Simulation summary

HSE06 ΔSCF on r2SCAN geometries predicts that an O atom (neighbours Ga at 1.84 Å (which has 4 O), Ga at 2.00 Å (5 O), Zn at 2.05 Å (4 O), Zn at 2.18 Å (5 O)) in amorphous In-Ga-Zn oxide (In:Ga:Zn = 3:2:1) (defect-free, quenched sample 7) (remark: not checked against measurements; a learned potential made the glass) has a core-level O 1s binding-energy shift (relative to its element's mean in the defect-free film) of 0.06 eV.
LAK ΔSCF on r2SCAN geometries predicts that an O atom (neighbours Ga at 1.82 Å (which has 4 O), Ga at 1.86 Å (4 O), In at 2.18 Å (5 O)) in a-InGaZnO (In:Ga:Zn = 1:2:1) (defect-free quenched configuration #5) (remark: not checked against measurements; a learned potential made the glass) has a core-level O 1s binding-energy shift (relative to its element's mean in the defect-free film) of 0.50 eV.